Simulation summary

formula & system & functional & remark & result \\
\hline
reaction Ru(dmbd)(CO)2* → Ru(CO)2* + dmbd* on Ru(10-15) & dmbd: 2,3-dimethylbutadiene & optB88-vdW//rev-vdW-DF2 & the same calculation in rev-vdW-DF2 missed its lab check; a bond is so stretched that an adsorbate may be little more than its pieces & activation energy from the adsorbed reactant 0.46 eV \\
dissociation of adsorbed O$_{2}$ into 2 adsorbed O atoms on Cu(111) & - & r2SCAN+rVV10//rev-vdW-DF2 & the same calculation in rev-vdW-DF2 missed its lab check & activation energy from the adsorbed reactant 0.12 eV; transition-state energy relative to the gas-phase reactant -1.04 eV \\